Task: estimate the r2SCAN ΔSCF result for the O atom (of those within 4 Å) whose 1s level changes most at an O vacancy holding one H (charge -1; with two electrons trapped on metals) in amorphous In-Ga-Zn oxide (In:Ga:Zn = 1:4:1) (remark: not checked against measurements; a learned potential made the glass; some sites may ionize in a larger cell; some sites include a lasting rearrangement of the glass; most sites are probably less stable than at charge +1).
Answer: 1σ of the O 1s CLS (N = 26 sites) 0.51 eV

Task: estimate the LAK ΔSCF on r2SCAN geometries result for a hydroxyl's O at interstitial H (charge -1; with two electrons trapped on metals) in amorphous Ga-Zn oxide (Ga:Zn = 5:1) (remark: a learned potential made the glass; some sites may ionize in a larger cell; some sites aren't minima in HSE06; most sites include a lasting rearrangement of the glass).
Answer: 1σ of the O 1s CLS (N = 36 sites) 0.48 eV